According to DFT-HSE06, an O atom (bonded to 2 Si at 1.59 to 1.66 Å with an angle of 132°; 3.4 Å from the defect's centre; 1.3 Å into the amorphous SiO2 from the interface) at a Ge dangling bond (backed by three Si) (charge -1; 0.4 Å into the Si0.75Ge0.25 from the interface) in a stack of SiO$_2$/relaxed Si$_{0.75}$Ge$_{0.25}$(001) (remark: one small model of the interface; the alloy is an ordered stand-in) has a ground-state IAO charge of O of -0.92 e.